r2SCAN+rVV10 with HSE06 band edges run on hexagonal La₃ZnGaSe₇ (space group P6₃), vacancy on the Ga sublattice (remark: further charges may be stable) finished: emission width at 300 K (electron capture at charge -2) = 0.35 eV